Simulation summary

compound  space group  system  method  remark  result
Al₂O₃/As-terminated In₀.₅Ga₀.₅As(001)  -  As dangling bond (backed by one Al, one Ga and one In) with added OH (charge 0; 0.6 Å into the In0.5Ga0.5As from the interface; nearest its centre are O at 0.6 Å, H at 1.1 Å and As at 1.5 Å) in a stack  PBEsol on HSE06 geometries  atoms' shifts narrowly missed their lab check; one small model of the interface; the alloy is an ordered stand-in  initial-state contribution to the defect-induced As 3d binding-energy shift of an atom 3.4 Å from the defect's center 0.07 eV; initial-state contribution to the defect-induced In 3d binding-energy shift of an atom 3.6 Å from the defect's center -0.16 eV; initial-state contribution to the defect-induced As 3d binding-energy shift of an atom 3.7 Å from the defect's center 0.08 eV; initial-state contribution to the defect-induced Al 2p binding-energy shift of an atom 3.8 Å from the defect's center -0.02 eV; initial-state contribution to the defect-induced O 1s binding-energy shift of an atom 3.8 Å from the defect's center -0.02 eV; initial-state contribution to the defect-induced As 3d binding-energy shift of an atom 3.9 Å from the defect's center 0.09 eV
W(CH₃)₆* splitting into W(CH₃)₅* and CH₃* on the (112) facet of tetragonal WSi₂, Si-terminated, with 14.5 Si per nm² preadsorbed  -  periodic surface cell of 1.24 square nanometres  r2SCAN+rVV10//rev-vdW-DF2  the same calculation in rev-vdW-DF2 missed its lab check on clean surfaces' barriers; the search may have missed a lower arrangement of the layer  ETS − E(gas-phase reactant) 0.01 eV
the gas-phase protolysis SiCl2(CH3)(N(CH3)2) + HCl → SiCl3N(CH3)2 + CH4  -  -  ωB97X-D3(BJ)  -  Δ‡S at 298 K and 1 bar (singlet PES, referenced to separated reactants) -159.1 J/(mol K); ZPE(TS) − ΣZPE(isolated reactants) for the singlet path 5.1 kJ mol⁻¹
a-Y₂O₃  -  one N2 molecule, at one cell's bottleneck, in a ring of 4 Y and 4 O atoms, centred 1.91 Å from the nearest atom of the undisturbed glass, closest contact N to O 2.32 Å  PBE0-D3(BJ) on r2SCAN+rVV10 geometries  not checked against measurements; a learned potential made the glass  bottleneck energy of the easiest permeation path through the glass, relative to the permeant in vacuum 2.62 eV; migration barrier from the lowest-energy site to the highest saddle point on the most favorable path through the glass 2.29 eV
unsupported ML h-BN  -  one impact of a neutral 25 eV Kr atom, incident along the normal, on a line that passes 0.71 Å from B at the top and 0.73 Å from N at the top, slab at 0 K, at the moment of the greatest force on the projectile  RPBE on r2SCAN geometries  not checked against measurements; one trajectory, not a mean  P.E. w.r.t. the resting slab and a non-interacting projectile 9.34 eV
alpha-Al₂O₃  R3̄c, rhombohedral  Pd_Al center, charge -1, spin 1, about C3 symmetry, nucleus: Pd with 6 O at 2.07 to 2.18 Å, part of the defect and with the most spin  DFT-HSE06  -  local spin population from Voronoi analysis 1.390 electrons; integrated s spin density inside the atomic PAW sphere -0.002 electrons; l = 1 component of the spin population in the atom's PAW sphere -0.003 electrons; atomic d spin population ρd (PAW sphere) 1.389 electrons
amorphous 3:2:1 indium-gallium-zinc oxide  -  Zn atom (bonded to 4 O; to 5 O without the defect; 2.32 Å from the defect) at an O vacancy (charge 0; the missing O was bonded to 1 Ga and 3 Zn; nearest metals Zn at 1.6 Å, Ga at 1.7 Å, Zn at 2.3 Å, Zn at 2.5 Å and In at 3.2 Å)  DFT-r2SCAN  not checked against measurements; a learned potential made the glass; with the core hole its sign may differ  initial-state Zn 1s binding energy relative to the average for zinc in the defect-free film 0.20 eV; ΔEB(Zn 1s, initial state) with respect to the same site in the defect-free cell 0.51 eV
the aqueous cleavage of the Hf-O bond of Hf(OH)3-OHf(OH)3 (a cluster model of HfO2) by H3PO4  -  2 further explicit waters, etchant at 1 mol/L, a path on which the metal first binds the new group  ωB97M-V/SMD//B3LYP-D4  this method missed its lab check; includes the metal's uptake of water; the metal may hold too few waters; forms with a further bridge, which can be much lower, were left out  ΔG of the reactant complex vs. separated reactants (25 °C) -77.7 kJ mol⁻¹; G(TS1) − G(separated reactants) for Hf–O formation at 25 °C -68.0 kJ mol⁻¹; ΔG of the first intermediate (bond unbroken, new non-aqua ligand on the metal) vs. separated reactants at 25 °C -81.9 kJ mol⁻¹; Gibbs energy of the 2nd intermediate with respect to the infinitely separated reactants at 25 °C (bond retained, new group other than water coordinated to the metal) -131.5 kJ mol⁻¹; ΔG(TS3, H transfer) vs. separated reactants at 25 °C -116.0 kJ mol⁻¹; ΔG of INT3 vs. separated reactants (bond intact, new ligand other than H2O on the metal, 25 °C) -132.2 kJ mol⁻¹
bare Ag(111) substrate  -  ordered monolayer of the carboxylic acid C3H6O2 (R-COOH → RCOO* + ½ H2, R = ethyl), 2-molecule cell, 3.97 molecules/nm²  rev-vdW-DF2  -  mean number of adsorbate–substrate bonds 3 per molecule; mean d(O_mol–Ag_surf) 2.36 Å
tetragonal rutile SnO₂  -  Cd_Sn center, charge -1, spin 1/2, about C2h symmetry, nucleus: Sn with 6 O at 2.01 to 2.08 Å, 3.63 Å from the atom with the most spin, mean of 4 alike  DFT-HSE06  the isotropic part lacks core polarization  isotropic component of the tin-119 hyperfine tensor 72.8 MHz; anisotropic part (A∥ − a)/2 of the ¹¹⁹Sn hyperfine interaction -1.51 MHz
SiO₂ on (112̄0) 4H-SiC  -  O atom (bonded to 3 Si at 1.81 to 1.84 Å; 0.4 Å from the defect's centre; 2.6 Å into the 4H-SiC from the interface) at a C vacancy (charge 0; 2.2 Å into the 4H-SiC from the interface) in a stack  DFT-HSE06  one small model of the interface; atoms move off their sites  ground-state IAO charge of O -0.78 e
β-Si₃N₄(0001) terminated with 6.0 NH₂ and 6.0 NH groups per nm²  -  reaction N-H* + N-Ga(NH2)2* → (N)2Ga(NH2)* + NH3 (condensation; following N-H* + GaMe3 → N-GaMe2* + CH4 and then N-GaMe2* + NH3 → N-GaMe(NH2)* + CH4 and then N-GaMe(NH2)* + NH3 → N-Ga(NH2)2* + CH4; the grafted Ga is bonded to one N and one NH2 of the surface), computational cell spanning 1.50 nm^2  HSE06-D3(BJ)//r2SCAN+rVV10 with a ωB97M-V cluster correction  not checked against measurements; a higher saddle may lie on the way; the path ends above the lowest product, and the step's own rise may be far lower; the saddle covers only part of the step  overall activation energy (maximum energy increase from any state to any later state, including desorption) 0.98 eV
wurtzite ZnO  -  Na_Zn-Ga_Zn complex, charge 0, C1 symmetry, local vibrational mode: the highest of 3 found about its light atoms, mostly of atoms other than the defect's Na  RPBE at r2SCAN's lattice  its lab check passed, but had no case like this; the defect has a further local mode, which wasn't calculated  harmonic frequency 657 1/cm
Si₃H₈* → SiH₃SiHSiH₃* + H* step on Si-terminated NbSi₂(101̄2) at a CH₃O precoverage of 7.8 nm⁻²  -  periodic surface cell of 1.53 square nanometres  harmonic transition-state theory on rev-vdW-DF2  this method missed its lab check on clean surfaces' barriers; the surface itself rearranges; an adsorbed state may be short-lived; it may split as it lands; the barrier may be too low, as DFT didn't follow the whole path  base-10 logarithm of the forward reaction rate constant in s⁻¹ at 200 °C -8.3; base-10 logarithm of the forward reaction rate constant in s⁻¹ at 300 °C -4.8; base-10 logarithm of the forward reaction rate constant in s⁻¹ at 400 °C -2.3
amorphous In-Ga mixed oxide with a molar In-to-Ga ratio of 1:2  -  O atom (bonded to 1 In and 2 Ga; 2.61 Å from the defect) at interstitial H (charge +1; as a hydroxyl; nearest metals Ga at 2.3 Å, In at 2.6 Å, In at 2.6 Å, Ga at 2.7 Å and Ga at 2.7 Å)  DFT-r2SCAN  such values missed their lab check; a learned potential made the glass; the sign means little, as η is near 1  C_Q(¹⁷O) -5.06 MHz; asymmetry parameter of the nuclear quadrupole interaction 0.97
Mn substituting for Si at the coincidence interface of Si-terminated CoSi2(111) with N-terminated wurtzite AlN(000-1)  -  substituting on the most open Si site, one solute atom per 1.10 nm², matched at 9:13 surface cells, rotated by 13.9°, AlN strained by 0.7% and 0.7%  DFT-r2SCAN  not checked against measurements; an idealized interface, with no sites tried inside the AlN  solute segregation energy, referenced to a substitutional site in bulk CoSi₂ (negative values favour segregation) -0.47 eV
Zn on Si's site near the interface of amorphous SiO2 on amorphous InGaZnO4  -  2.1 Å into the amorphous SiO2 from interface 2, at a site bonded to 4 O  DFT-HSE06  one site in one model; includes a wider rearrangement of the stack; involves a charge at which the stack's own anions bond to each other; not converged with the cell's size; this method missed its lab check  (0/-2) charge transition level above the VBM of amorphous InGaZnO₄ 1.87 eV; trap level (0/-2) below EC of a-InGaZnO₄ 0.75 eV; (0/-2) charge transition level above the VBM of amorphous SiO₂ 2.89 eV; trap level (0/-2) below EC of a-SiO₂ 4.59 eV
out-diffusion of O toward the Al-terminated γ-TiAl(110) surface  -  indices of the four-atom cell, the most weakly bound atom of an adsorbed layer of 10.2 O atoms/nm² (7 per cell), with the others left on the surface, from its most stable site 2.15 to 5 Å deep to that up to 2.15 Å deep  rev-vdW-DF2  not checked against measurements  Ea (overall, without ZPE) 0.97 eV; shift in activation energy due to zero-point vibrations -0.03 eV; pre-exp. factor (300 °C) 8.2e+12 s⁻¹
Si(111), with one H on each top Si atom, then modified (added HF: 1.7 per nm²)  -  recoil ejection of H from the surface, kick along the outward normal to the H atom, which has 1 H-Si bond to the surface and is outermost, 1.15 nm² cell at 0 K  DFT-r2SCAN  this method missed its lab check on differences between elements' cohesive energies  single-point removal energy of neutral H with no geometry optimization 3.90 eV
amorphous 3:1:2 indium-gallium-zinc oxide  -  O atom (bonded to 1 In, 1 Ga and 2 Zn; 2.72 Å from the defect) at an O vacancy holding one H (charge -1; as H on metal; the missing O was bonded to 3 In and 1 Ga; nearest metals In at 2.0 Å, Ga at 2.1 Å, In at 2.2 Å, In at 2.2 Å and Zn at 3.3 Å)  DFT-r2SCAN  not checked against measurements; a learned potential made the glass; it may ionize in a larger cell; metals trap two of the electrons, and in HSE06 such forms are almost never as stable as charge +1; without the cell's charged background, about 0.2 eV higher per unit of positive charge; with the core hole its sign may differ  initial-state O 1s binding energy relative to the average for oxygen in the defect-free film 0.51 eV; ΔEB(O 1s, initial state) with respect to the same site in the defect-free cell -0.07 eV
reconstructed m-HfO₂(001) with S_O substitutions at 2.8 nm⁻², introduced after reconstruction of the bare surface  -  recoil ejection of Hf from the surface, Hf kicked along the outward surface normal, bonded by 4 Hf-O and 2 Hf-S bonds, 1.16 Å beneath the topmost atom, 1.06 nm² supercell, T = 0 K  DFT-r2SCAN  -  mean length of its Hf-O bonds to the surface before the kick 2.08 Å; mean length of its Hf-S bonds to the surface before the kick 2.74 Å; q_Bader of the kicked Hf (before the kick) 2.50 e; mean Bader charge on the bonded O neighbors before the kick -1.28 e; mean Bader charge on the bonded S neighbors before the kick -1.18 e
Ho-doped antipolar orthorhombic Pbca ZrO₂ with 18.8% Ho on the cation sites and 4.69% charge-compensating O vacancies on the O sites  -  fully relaxed, single Zr₂₆Ho₆O₆₁ SQS  r2SCAN+rVV10  not checked against measurements; the antipolar phase is strongly distorted; a more distorted form of the stress-free antipolar phase is lower  shortest pseudocubic lattice parameter 5.100 Å; intermediate pseudocubic lattice constant 5.159 Å; pseudocubic long-axis length 5.256 Å
aqueous conversion of [Ce(C2H4O7P2)(H2O)4]⁻ (roughly pentagonal bipyramidal, doublet, ligand bound by 3 phosphoryl O, protonated at alcohol O) to [Ce(C2H5O7P2)(OH)(H2O)4]⁻ (capped octahedral, doublet, ligand bound by 2 phosphoryl O, protonated at alcohol O and phosphoryl O)  -  balanced by liquid water; ligand, in any protonation state: 1-hydroxyethane-1,1-diphosphonate  ωB97M-V/SMD//B3LYP-D4 with no outer waters  not checked against measurements  standard Gibbs free energy change at 25 °C 27.8 kJ mol⁻¹
H at an interstitial site in amorphous In-Ga-Mg oxide (In:Ga:Mg = 1:1:1 at. ratio)  -  EF − E_CBM = 0, Δμ = 0 with respect to ½H₂  DFT-r2SCAN  a learned potential made the glass; the activation energy is too high, to judge by measurements on In-Ga-Zn oxides  σ over samples of min E_f + Em (long-range), charge +1 0.10 eV